Computed values

Compound & Space group & Functional & Result \\
\hline
Tl2MgMnCl6 & P2_1/c & r2SCAN+U+rVV10 & mean Bader basin volume (Tl) 29.8 Å³; mean Bader basin volume (Mg) 5.4 Å³; mean Bader basin volume (Mn) 11.0 Å³; mean Bader basin volume (Cl) 28.1 Å³ \\
Sr2CaRhO6 & Fm-3m & r²SCAN & mean Bader basin volume (Sr) 17.6 Å³; mean Bader basin volume (Ca) 10.1 Å³; mean Bader basin volume (Rh) 9.1 Å³; mean Bader basin volume (O) 13.9 Å³ \\
Ga2Al2Sn & P4/mbm & r²SCAN & mean Bader basin volume (Ga) 20.6 Å³; mean Bader basin volume (Al) 14.6 Å³; mean Bader basin volume (Sn) 25.0 Å³ \\
Tm2ReC2 & Pnma & r²SCAN & mean Bader basin volume (Tm) 14.5 Å³; mean Bader basin volume (Re) 21.9 Å³; mean Bader basin volume (C) 13.9 Å³ \\
Ca4AgGa & P4/mmm & r²SCAN & mean Bader basin volume (Ca) 19.9 Å³; mean Bader basin volume (Ag) 55.2 Å³; mean Bader basin volume (Ga) 48.4 Å³ \\
CsLa2CuTeSe3 & Cmcm & r2SCAN+rVV10 & mean Bader basin volume (Cs) 37.0 Å³; mean Bader basin volume (La) 22.4 Å³; mean Bader basin volume (Cu) 15.9 Å³; mean Bader basin volume (Te) 50.3 Å³; mean Bader basin volume (Se) 34.8 Å³ \\
Y3MnAlS7 & P6_3 & r²SCAN & mean Bader basin volume (Y) 14.6 Å³; mean Bader basin volume (Mn) 10.7 Å³; mean Bader basin volume (Al) 4.9 Å³; mean Bader basin volume (S) 27.2 Å³ \\
La2Pt2Sn & P4/mbm & r²SCAN & mean Bader basin volume (La) 20.9 Å³; mean Bader basin volume (Pt) 26.4 Å³; mean Bader basin volume (Sn) 29.2 Å³ \\
Sr8P2N3 & C2/m & r2SCAN+rVV10 & mean Bader basin volume (Sr) 22.9 Å³; mean Bader basin volume (P) 53.4 Å³; mean Bader basin volume (N) 23.2 Å³ \\
Ba2PbTeO6 & C2/m & r²SCAN & mean Bader basin volume (Ba) 24.0 Å³; mean Bader basin volume (Pb) 19.3 Å³; mean Bader basin volume (Te) 8.6 Å³; mean Bader basin volume (O) 14.4 Å³ \\
C15H16O2S & P-1 & r2SCAN+rVV10 & mean Bader basin volume (C) 9.6 Å³; mean Bader basin volume (H) 6.3 Å³; mean Bader basin volume (O) 17.0 Å³; mean Bader basin volume (S) 23.1 Å³ \\
LaMnIn4 & Pmma & r²SCAN & mean Bader basin volume (La) 25.4 Å³; mean Bader basin volume (Mn) 16.6 Å³; mean Bader basin volume (In) 26.2 Å³ \\